* H atom in an interstitial position near the boundary between orthorhombic Hf0.5Zr0.5O2(100) and amorphous Al2O3, 1.4 Å into the orthorhombic Hf0.5Zr0.5O2 from interface 1, bonded to 1 O + 1 Zr at charge +1, bonded to 2 Hf + 1 Zr at charge -2: HISS (remark: one site in one model; the same calculation in HSE06 missed its lab check) ε(+1/-1) − E_VBM (orthorhombic Hf0.5Zr0.5O2) 4.68 eV